Al2B4PAs5 [#8], neutral As-site vacancy (site 4 of 5), supercell size: 36 atoms, reference: pure elements
functional: HSE06
remark: doubtful: it includes the strain energy of another functional's geometry
formation energy E_f: 2.93 eV

AlInAs2 [#38], neutral As-site vacancy (next to 3 Al, 1 As and 1 In), supercell size: 48 atoms, reference: pure elements
functional: r2SCAN
formation energy E_f: 0.75 eV

BiSnCa2O6 [#146], neutral Ca-site vacancy (site 1 of 2), supercell size: 30 atoms, reference: pure elements
functional: HSE06
remark: doubtful: it includes the strain energy of another functional's geometry
formation energy E_f: 6.75 eV

MoHfSi [#62], neutral C at an interstitial site, supercell size: 24 atoms, reference: pure elements
functional: PBEsol
formation energy E_f: 1.27 eV

Sn2GaTi6 [#157], neutral Ga-on-Sn antisite, supercell size: 27 atoms, reference: pure elements
functional: HSE06
remark: doubtful: it includes the strain energy of another functional's geometry
formation energy E_f: 0.09 eV

Al2NbZr3C2 [#156], neutral Al-site vacancy (next to 6 Al, 3 Nb and 3 Zr), supercell size: 32 atoms, reference: pure elements
functional: r2SCAN+SOC
formation energy E_f: 3.08 eV

Al3In3P2As4 [#156], neutral In-on-Al antisite (next to 4 P), supercell size: 48 atoms, reference: pure elements
functional: r2SCAN+D3(BJ)-ATM
formation energy E_f: 0.48 eV

GaZn3Y4 [#166], neutral Y-site vacancy (next to 1 Ga and 7 Zn), supercell size: 32 atoms, reference: pure elements
functional: vdW-DF-C09
remark: doubtful: it includes the strain energy of another functional's geometry
formation energy E_f: 2.78 eV

AlPt4La2Ge3 [#115], neutral Pt-site vacancy (site 3 of 3), supercell size: 30 atoms, reference: pure elements
functional: OFR2
remark: doubtful: it includes the strain energy of another functional's geometry
formation energy E_f: 2.87 eV

TaSn3S6Se2, neutral S vacancy (site 6 of 6) in a sheet, 36-atom cell, from the pure elements
functional: r2SCAN+SOC
remark: doubtful: it includes the strain energy of another functional's geometry
formation energy E_f: 2.11 eV

Ca2AgIn5 [I4/mmm], neutral In vacancy (next to 4 Ca and 8 In), 32-atom cell, from the pure elements
functional: r2SCAN+SOC
formation energy E_f: 0.87 eV

Al3Ru6Nb2Ti [#139], neutral Ru-site vacancy (next to 4 Al, 2 Nb and 2 Ti), supercell size: 24 atoms, reference: pure elements
functional: GAM
remark: doubtful: it includes the strain energy of another functional's geometry
formation energy E_f: 3.70 eV

W6NbTa [#65], neutral Nb-site vacancy, supercell size: 32 atoms, reference: pure elements
functional: HSE06
remark: doubtful: it includes the strain energy of another functional's geometry
formation energy E_f: 5.34 eV

Zn8Zr3Hf [#156], neutral Zr-site vacancy (next to 3 Hf, 12 Zn and 1 Zr), supercell size: 36 atoms, reference: pure elements
functional: PET-MAD-S 1.6 (machine-learned potential)
formation energy E_f: 2.10 eV

Pt9CuIn2 [P4/mmm], neutral C interstitial, 24-atom cell, from the pure elements
functional: r2SCAN
formation energy E_f: 1.43 eV

NiAgTe2 [#166], neutral Ni self-interstitial, supercell size: 28 atoms, reference: pure elements
functional: LDA
remark: doubtful: it includes the strain energy of another functional's geometry
formation energy E_f: -0.47 eV